First-principles data

formula	symmetry	case	method	remark	result
hydrogen-terminated silicon (111) with one hydrogen atom on every surface atom	-	band of the Si-H stretch of SiH bonded to three Si (5 modes per cell) at the reacting site before the step Si-H* + Hf(NEtMe)4 → Si-Hf(NEtMe)3* + HNEtMe, 1.2 nm² cell	PBEsol	-	intensity-weighted mean harmonic frequency 2090 cm⁻¹
an O vacancy in a stack of monoclinic ZrO2(010) between TiN(001) electrodes with 5.5 more O per nm²	-	6.7 Å from the electrode's outer plane at interface 2, in the monoclinic ZrO2, at a site bonded to 3 Zr, 9.2×10¹³ per cm²	HSE06	one site in one model	equilibrium defect charge state at the electrode's Fermi level 2 e; number of electrons the electrode gains from the defect, from Bader analysis 0.78; minimum Zr-Zr distance across the vacant site 3.69 Å
surface reaction CH2NC(ads) + O(ads) → CHNC(ads) + OH(ads) on Ru(0001)	-	-	non-spin-polarized r2SCAN+rVV10//rev-vdW-DF2	the same calculation in rev-vdW-DF2 missed its lab check; these minima needn't be the lowest	forward activation energy from the local minimum immediately preceding the transition state 1.156 eV; reverse Ea from the product-side minimum next to the TS 1.117 eV
amorphous In-Zn-O with In:Zn = 1:2	-	In atom (neighbours O at 2.05, 2.11, 2.15, 2.17 and 2.21 Å; nearest metal Zn at 2.99 Å; 2.37 Å from the defect) at an O vacancy (charge +2; the missing O was bonded to 3 In and 2 Zn; nearest metals Zn at 2.2 Å, In at 2.4 Å, In at 2.4 Å, Zn at 2.4 Å and In at 2.6 Å)	LAK ΔSCF on r2SCAN geometries	not checked against measurements; a learned potential made the glass; without the cell's charged background, about 0.2 eV higher per unit of positive charge	XPS chemical shift ΔEb of the In 3d level relative to its mean in the defect-free film 0.24 eV
zincblende GaP	#216	F interstitial	r2SCAN with HSE06 band edges	a lower state may be missing	q_max (stable charge states) 1 e; lower end of the stable charge-state range -1 e
the reaction HN(CH3)2* → N(CH3)2* + H* on Si-terminated TaSi2(10-12)	-	-	rev-vdW-DF2	not checked against measurements	reaction energy at infinite separation of the adsorbed species -0.46 eV
displacement of H2O from [Au(NH3)(H2O)3]³⁺ by NH3 to form [Au(NH3)2(H2O)2]³⁺ in aqueous solution	-	-	ωB97M-V/C-PCM//B3LYP-D4 with no outer waters	the same calculation in ωB97M-V/SMD missed its lab check	binding constant expressed as log10 K at 25 °C 24.7
the reaction Ti(N(CH3)2)2(NH)* → Ti(N(CH3)2)2N* + H* on N/Ti-terminated TiN(100)	-	-	RPBE//rev-vdW-DF2	this method puts whole depositions too far uphill	reaction energy at infinite separation of the adsorbed species 0.57 eV
adsorbed Al(CH3)2F on Al/Rh-terminated RhAl(110)	-	-	r2SCAN+rVV10//rev-vdW-DF2	the same calculation in rev-vdW-DF2 missed its lab check on binding energies	harmonic free energy of adsorption at 10 Pa and 200 °C -0.59 eV; harmonic free energy of adsorption at 10 Pa and 300 °C -0.30 eV; harmonic free energy of adsorption at 10 Pa and 400 °C -0.02 eV
methylated amorphous SiO2 with 2.8 Si-CH3/nm² and 1.4 OH/nm² (model of SiOCH)	-	reaction GeH4 → GeH3* + H* (with the H going to the surface's O, opening one of the surface's Si-O bonds), 1.45 nm² cell	r2SCAN+rVV10	this method missed its lab check on barriers; a lower path may exist; one patch of a glass that a learned potential made; the slab may have a lower form	activation energy Ea referenced to the adsorbed state 2.86 eV; ΔETS (vs. separated reactants) 2.57 eV
Mo3Si	Pm-3n	off-center C on Mo's site	r2SCAN + defect scattering theory	not checked against measurements	specific residual resistivity (dilute limit) 16.3 μΩ cm per at.%
IrGe	#62	r2SCAN structure, axes b < a < c	LAK + Boltzmann transport with a constant relaxation time	the same calculation in r2SCAN missed its lab check on Hall coefficients for a constant mean free path; so anisotropic that a polycrystal's value can lie far from the mean	ordinary Hall coefficient for B ∥ a and ωcτ ≪ 1 at 295 K (RH < 0 for electrons) 1.06 ×10⁻¹⁰ m³/C; low-field Hall coefficient R0 for H ∥ b at T = 295 K 0.252 ×10⁻¹⁰ m³/C; low-field ordinary Hall coeff. (295 K, B ∥ c, n-type negative) 1.51 ×10⁻¹⁰ m³/C; ordinary Hall coefficient R0 in the weak-field limit at 295 K, averaged over directions (negative for electron-like carriers) 0.941 ×10⁻¹⁰ m³/C
(0001) surface of β-Si3N4 with 6.0 NH2 nm⁻² and 6.0 NH nm⁻²	-	etch step (*N)SiF3 + HCOOH(g) → *NH + SiF3(OCHO)(g) (HCOOH breaking the last Si-N back bond; once the site has reacted with 2 HF), 1.50 nm² cell	ωB97M-V//r2SCAN+rVV10 with a CCSD(T) cluster correction	r2SCAN+rVV10 missed its lab check on barriers	activation energy Ea, referenced to the adsorbed state 0.95 eV; apparent activation barrier relative to the separated reactants 0.28 eV; Ea,reverse relative to an intermediate 1.22 eV; overall activation energy with desorption included, taken as the largest climb from any state to a later one 0.95 eV
Mg-Hf co-doped wurtzite Al0.67Sc0.33N with 2.08% Mg and 2.08% Hf on the cation sites	-	stress-free, one quasi-random Al30Sc16HfMgN48 cell	HSE06	this method missed its lab check	calculated Eg (counting any defect levels) 4.64 eV
SrSn	Cmcm	r2SCAN structure, axes c < a < b	PBEsol	-	⟨vF⟩ 5.07 ×10⁵ m/s
am-InGaZnO4	-	Zn atom (bonded to 4 O; 2.76 Å from the defect) at interstitial H (charge +1; as a hydroxyl; nearest metals Zn at 2.3 Å, In at 2.5 Å, Zn at 2.6 Å, Ga at 2.6 Å and Zn at 2.8 Å)	LAK on r2SCAN geometries	such values missed their lab check; a learned potential made the glass; the sign means little, as η is near 1	zinc-67 quadrupolar coupling C_Q -18.7 MHz
the gas-phase dissociative electron attachment e⁻ + MoF3Cl2 → MoF2Cl2 + F⁻	-	-	CCSD(T)//ωB97X-D3(BJ)	not checked against measurements; some of this molecule's thresholds have a large triples correction	thermodynamic energy threshold E_thr at 0 K 0.36 eV
gaseous IrCp(CO)	-	-	r2SCAN-D4//ωB97X-D3(BJ)	the singlet is spin-contaminated, so the true gap may be twice this; strong spin-orbit coupling is left out	singlet energy relative to the triplet 11.7 kJ/mol
missing O atom near the interface of amorphous Al2O3 with amorphous In3GaZn2O8	-	0.4 Å into the amorphous In3GaZn2O8 from interface 1, total charge 0, reaction: the O vacancy + H2 → 2 H on its cations	HSE06	one path at one site in one model; not checked against measurements	energy of the initial state with respect to the neutral site plus free H2 0.41 eV; energy at the top of the minimum-energy path relative to the unreacted neutral site and isolated H2 1.24 eV; energy of the reaction-path end point relative to the neutral site and H2 at infinite separation -0.14 eV
hydroxylated α-Al2O3(0001), with 15.3 bridging OH per nm²	-	Cl atom (bonded to Si; accepting 2 H bonds from O; one of 2 alike) of intact adsorbed Si2Cl6, coverage 0.73 per nm²	HSE06 ΔSCF on r2SCAN+rVV10 geometries	its lab check passed, but had no case like this; partly dissociated, with a bond stretched by over 18%; a bond of the surface opens	Cl 2p3/2 core-electron binding energy (CEBE) from the adsorbate-free substrate's vacuum level on a scale anchored to one measured line 202.12 eV
unimolecular gas-phase decomposition of LaCl3(PH3) to LaCl3 + PH3	-	-	r2SCAN-D4//ωB97X-D3(BJ)	not checked against measurements	D_0 0.65 eV
SiH4 adsorbed on bare wurtzite-phase ZnO(10-10)	-	coverage 0.75 per nm², reacted: split into SiH3 (on O) and H (on Zn), 1 Si-H bond opened	rev-vdW-DF2//r2SCAN+rVV10	not checked against measurements; other products may be lower	energy of reactive adsorption from the gas phase, negative for exothermic adsorption -1.49 eV
perovskite SrTiO3 with 1 Y for Ti and 1 Nb for Ti in 8 formula units	-	lowest arrangement found, stress-free, space group P1, pseudocubic axes a ≤ b ≤ c	r2SCAN+rVV10	not checked against measurements; omits the quantum motion that keeps real SrTiO3 non-polar; includes local shifts around the defects	average a-axis polar displacement of titanium atoms 0.122 Å; average polar displacement of Ti along b 0.083 Å; c component of the average Ti polar displacement 0.091 Å
clean germanium (001) surface with a 2×1 reconstruction	-	reaction PH3(g) → PH2* + H* (dissociative adsorption; PH2 goes to the Si atom and H to the Ge atom) at the two atoms of one dimer (bare Ge and bare Si), 2.56 nm² cell	transition-state theory on RPBE//r2SCAN+rVV10	r2SCAN+rVV10 missed its lab check on barriers	log10 r (r in s⁻¹ per free site), from the gas phase at 1 Torr and 300 °C 0.0; log10 r (r in s⁻¹ per free site), from the gas phase at 1 Torr and 400 °C 0.3; log10 r (r in s⁻¹ per free site), from the gas phase at 1 Torr and 500 °C 0.6; lg(k/s⁻¹), adsorbed state → TS, at 300 °C 6.2; lg(k/s⁻¹), adsorbed state → TS, at 400 °C 7.1; lg(k/s⁻¹), adsorbed state → TS, at 500 °C 7.8
dissociation of adsorbed HCOOH into adsorbed HCOO and H on Ni(111)	-	-	optB88-vdW//rev-vdW-DF2	the same calculation in rev-vdW-DF2 missed its lab check	Ea from the adsorbed reactant 0.38 eV; energy of the activated complex relative to the reactant in the gas phase -0.34 eV
shorted AlN thin-film capacitor (wurtzite structure, (0001) orientation) with TiB2(0001) electrodes terminated by titanium	-	8 cation planes thick, AlB2-type TiB2 strained to fit the film, abrupt single-domain model, planes counted from the interface that the polarization points away from	r2SCAN+rVV10	not checked against measurements	average cation Bader charge in cation layer 1 2.38 e; average cation Bader charge in cation layer 2 2.40 e; average cation Bader charge in cation layer 3 2.40 e; average cation Bader charge in cation layer 4 2.40 e; average cation Bader charge in cation layer 5 2.40 e; average cation Bader charge in cation layer 6 2.40 e
Ti(CH3)* dissociation to Ti(CH2)* + H* on the (110) face of the γ phase of TiAl, Al-terminated	-	-	rev-vdW-DF2	this method puts whole depositions too far uphill	reaction energy at infinite separation of the adsorbed species -0.28 eV
monoclinic Ga2O3	-	complex formed by a H interstitial and interstitial O, in its lowest form at each charge	HSE06	the pair may not be bound; the supercell may bias an open shell's anisotropy; not checked against measurements	min eig(Pij), elastic dipole tensor, q = +2, EF − E_VBM = 0 (positive for expansion) 8.6 eV; middle principal elastic dipole moment at charge +2, Fermi level at VBM (sign convention: positive expands the crystal) 14.8 eV; P_max(q = +2, EF = E_VBM), largest eigenvalue of the elastic dipole tensor (positive = expansion) 19.1 eV
cubic In2O3	-	vacancy-mediated N diffusion on the O sublattice, path: the lowest for long-range travel, charge +1	r2SCAN	a rival form or path lies close; not checked against measurements	activation energy for migration under hydrostatic strain, volume change -1.5% 1.726 eV; activation energy for migration under hydrostatic strain, volume change +1.5% 1.594 eV; Em at -2% biaxial (001) in-plane strain, most favourable orientation 1.703 eV; Em at +2% biaxial (001) in-plane strain, most favourable orientation 1.511 eV; diffusion barrier for the most favourable orientation under uniaxial [110] loading, strain -1% 1.665 eV; diffusion barrier for the most favourable orientation under uniaxial [110] loading, strain +1% 1.626 eV
subsurface interstitial B under the Al-terminated Al3Ta(110) surface	-	1.4 B atoms/nm², most stable site 2.15 to 5 Å deep	r2SCAN+rVV10 on rescaled rev-vdW-DF2 geometries	the same calculation in rev-vdW-DF2 missed its lab check on pure metals	B absorption energy E_abs referenced to gas-phase BH3 − 3/2 H2 (negative values are exothermic) 0.42 eV; ΔE relative to on-surface B -0.30 eV
amorphous W50Si20N30 with one W atom replaced by Mo	-	mean over sites	r2SCAN	not checked against measurements; a learned potential made the glass; sites were chosen for an easy hop of the host's atom	impurity–vacancy binding energy with a neighboring V_W (positive values mean attraction) 0.05 eV; activation barrier for a jump into an adjacent vacant W site 1.10 eV; difference in vacancy-mediated diffusion activation energy from W self-diffusion, taken as barrier difference less vacancy binding energy -0.15 eV
fluorinated m-HfO2(-111) with 18.3 F/nm²	-	ligand transfer F* + AlCl(CH3)2 → CH3* + AlFCl(CH3), which hands CH3 to a top Hf atom (originally bonded to 5 F and 3 O; already with 2 CH3 in place of as many F), 1.31 nm² cell	transition-state theory on RPBE//r2SCAN+rVV10	r2SCAN+rVV10 missed its lab check on barriers; a higher saddle may lie on the way; a surface atom is also pulled from its site; the barrier may be largely the molecule's release from another site; the products lie above the transition state; the starting surface has a lower form; the surface is metastable, as it has a lower form	log10 r (r in s⁻¹ per free site) from the gas phase at 1 Torr, 150 °C -4.8; log10 r (r in s⁻¹ per free site) from the gas phase at 1 Torr, 250 °C -4.1; log10 r (r in s⁻¹ per free site) from the gas phase at 1 Torr, 350 °C -3.5